First-principles data

Na2CrH5 (space group Pnma) by r2SCAN shifted to the HSE06 gap -> refractive index at 589 nm for light polarized along a 1.87, refractive index n_b at 589 nm 1.89, n_c(589 nm) 1.84
Th2SbON (space group I-4m2) by r2SCAN shifted to the HSE06 gap + SOC -> refractive index at 589 nm (E ⊥ c) 3.19, n_c(589 nm) 3.69
C7H7IO2 (space group P21) by r2SCAN+rVV10 shifted to the HSE06 gap -> n at 589 nm along the indicatrix axis 29° from the crystallographic c axis 1.77, RI at 589 nm (vibration direction 41° from a) 1.87, refractive index n_b at 589 nm 2.05
BaCuCr2O8 (space group P-1) by r2SCAN shifted to the HSE06 gap -> n at 589 nm along the indicatrix axis 32° from the crystallographic c axis 2.11, n (λ = 589 nm, E at 56° to b) 2.20, RI at 589 nm (vibration direction 26° from a) 2.24
LiTi3O6 (space group Cm) by r2SCAN+U shifted to the HSE06 gap -> RI at 589 nm (vibration direction 23° from a) 2.14, n at 589 nm along the indicatrix axis 20° from the crystallographic c axis 2.42, refractive index n_b at 589 nm 2.59
Cu3Fe4V6O24 (space group P1) by r2SCAN+U shifted to the HSE06 gap -> n at 589 nm along the indicatrix axis 32° from the crystallographic c axis 2.11, RI at 589 nm (vibration direction 22° from a) 2.21, n (λ = 589 nm, E at 17° to b) 2.23
RbMgPdF6 (space group Imma) by r2SCAN shifted to the HSE06 gap -> refractive index at 589 nm for light polarized along a 1.59, refractive index n_b at 589 nm 1.84, n_c(589 nm) 1.56
Rb4HfO4 (space group P-1) by r2SCAN shifted to the HSE06 gap -> n (λ = 589 nm, E at 9° to b) 1.69, n at 589 nm along the indicatrix axis 21° from the crystallographic c axis 1.70, RI at 589 nm (vibration direction 24° from a) 1.70
Sr2NpO5(OH) (space group P1) by r2SCAN shifted to the HSE06 gap -> RI at 589 nm (vibration direction 32° from a) 1.93, n (λ = 589 nm, E at 51° to b) 2.06, n at 589 nm along the indicatrix axis 33° from the crystallographic c axis 2.07
NaCeP2S6 (space group P-1) by r2SCAN shifted to the HSE06 gap -> n (λ = 589 nm, E at 47° to b) 2.03, RI at 589 nm (vibration direction 40° from a) 2.10, n at 589 nm along the indicatrix axis 34° from the crystallographic c axis 2.19
AgS2 (space group Cc) by r2SCAN shifted to the HSE06 gap -> refractive index at 589 nm for light polarized nearly perpendicular to the ab plane 2.52, refractive index n_b at 589 nm 2.91, RI at 589 nm (vibration direction 5° from a) 2.92
HgPdS2 (space group C2/c) by r2SCAN+rVV10 shifted to the HSE06 gap -> RI at 589 nm (vibration direction 33° from a) 2.80, refractive index n_b at 589 nm 3.13, n at 589 nm along the indicatrix axis 49° from the crystallographic c axis 3.24
InPu2Cl6 (space group P-31m) by r2SCAN+rVV10 shifted to the HSE06 gap -> refractive index at 589 nm (E ⊥ c) 1.97, n_c(589 nm) 2.08
BeTe (space group P42/mnm) by r2SCAN shifted to the HSE06 gap -> refractive index at 589 nm (E ⊥ c) 2.72, n_c(589 nm) 2.65; vs lab value: BeTe (F-43m): refractive index = 2.65 (at 589 nm)
LaCr(PO4)2 (space group P-3) by r2SCAN+U shifted to the HSE06 gap -> refractive index at 589 nm (E ⊥ c) 1.81, n_c(589 nm) 1.84
SrAl3CmO7 (space group Cmm2) by r2SCAN shifted to the HSE06 gap -> refractive index at 589 nm for light polarized along a 1.77, refractive index n_b at 589 nm 1.74, n_c(589 nm) 1.75